gas-phase dissociation GaF3(thf) → GaF3 + THF, thf: tetrahydrofuran / B2GP-PLYP-D3(BJ)//ωB97X-D3(BJ) (remark: not checked against measurements) / D_0: 1.50 eV
removal of OH from gaseous BCl(OH)2 to leave BCl(OH) / B2GP-PLYP-D3(BJ)//ωB97X-D3(BJ) (remark: not checked against measurements) / D_0: 6.23 eV
the gas-phase dissociation Ta(GeH3)Cl4 → TaCl4 + GeH3 / r²SCAN-D4//ωB97X-D3(BJ) (remark: not checked against measurements) / D_0: 1.79 eV
gas-phase dissociation WCl5(OiPr) → WCl5 + OiPr / PBE0-D3(BJ)//ωB97X-D3(BJ) (remark: not checked against measurements) / D_0: 2.87 eV
the gas-phase dissociation SnOF → SnO + F / r²SCAN-D4//ωB97X-D3(BJ) (remark: not checked against measurements) / D_0: 3.16 eV
gas-phase TaF5 fragmenting into TaF4 and atomic fluorine / r²SCAN-D4//ωB97X-D3(BJ) (remark: not checked against measurements) / D_0: 6.09 eV
gas-phase dissociation GeCl2(NMe2) → GeCl(NMe2) + Cl / B2GP-PLYP-D3(BJ)//ωB97X-D3(BJ) (remark: not checked against measurements) / D_0: 1.94 eV
gas-phase dissociation CF3C≡CH → CF3 + C2H, parent molecule: 3,3,3-trifluoropropyne / ωB97M-V//ωB97X-D3(BJ) (remark: not checked against measurements) / D_0: 5.52 eV
the gas-phase dissociation SnMe3(NSi2H6) → SnMe3 + NSi2H6 / r²SCAN-D4//ωB97X-D3(BJ) (remark: not checked against measurements) / D_0: 3.48 eV
gas-phase InH2(NH3) fragmenting into InH(NH3) and atomic hydrogen / PBE0-D3(BJ)//ωB97X-D3(BJ) (remark: not checked against measurements) / D_0: 1.62 eV
the gas-phase dissociation SnMe3F → SnMe2F + CH3 / ωB97M-V//ωB97X-D3(BJ) (remark: not checked against measurements) / D_0: 2.97 eV
gas-phase dissociation Mo(NtBu)2(NMe2) → Mo(NtBu)(NMe2) + NtBu / r²SCAN-D4//ωB97X-D3(BJ) (remark: not checked against measurements) / D_0: 4.74 eV
the gas-phase dissociation GaH(NH2) → GaH + NH2 / r²SCAN-D4//ωB97X-D3(BJ) (remark: not checked against measurements) / D_0: 2.27 eV
the gas-phase dissociation Hf(GeH3)Cl3 → HfCl3 + GeH3 / ωB97M-V//ωB97X-D3(BJ) (remark: not checked against measurements) / D_0: 2.62 eV
gas-phase GeH4 fragmenting into GeH3 and atomic hydrogen / ωB97M-V//ωB97X-D3(BJ) (remark: not checked against measurements) / D_0: 3.56 eV
gas-phase dissociation InMe2(nPr) → InMe2 + nPr / r²SCAN-D4//ωB97X-D3(BJ) (remark: not checked against measurements) / D_0: 2.22 eV